{"compound": "monoclinic HfO₂(-111) hydroxylated to 2.3 bridged and 2.3 terminal OH groups/nm²", "system": "Hf atom (bonded to 4 O, and to 2 O of the surface) of intact adsorbed Hf(OtBu)4, at a coverage of 0.57/nm²", "method": "r2SCAN ΔSCF on r2SCAN+rVV10 geometries", "remark": "its lab check passed, but had no case like this; its calibration, in a metal, may not carry over; less sure for a transition metal in a compound", "core-level Hf 4f7/2 binding energy (from the vacuum level of the adsorbate-free surface, calibrated to one measured line) [eV]": 21.37}
{"compound": "ZnTe (F-43m) with As on 1.56% of the Te sites (2.8×10²⁰ cm⁻³)", "system": "periodic array of neutral dopants, at the undoped r2SCAN+rVV10 lattice, no spin-orbit coupling", "method": "r2SCAN meta-GGA", "remark": "not checked against measurements", "dopant scattering potential for holes (rms matrix element times cell volume, between states 0.45 Å⁻¹ apart and 0.14 eV from the band edge) [eV Å³]": 31}
{"compound": "conversion of adsorbed CHC and adsorbed oxygen into adsorbed C2 and adsorbed OH on Ir(100)", "method": "rev-vdW-DF2", "remark": "this method missed its lab check", "activation barrier from the separately adsorbed reactants [eV]": 1.20}
{"compound": "HfB₂", "space_group": "P6/mmm", "system": "substitutional Na on the Hf site (NaHf)", "method": "optB86b-vdW on r2SCAN geometries", "remark": "not checked against measurements; may not be converged with the cell's size", "solution energy (against bulk Na and bulk Hf) [eV]": 3.96}